DFT results

Formula, Symmetry, Method, Volume per atom [Å³ per atom]
orthorhombic ordered Mg0.2Zn0.8S0.6Se0.4, "Imm2, No. 44", HSE06, 21.8
cubic Ta6WSi, "Pm-3, No. 200", r2SCAN+rVV10, 17.1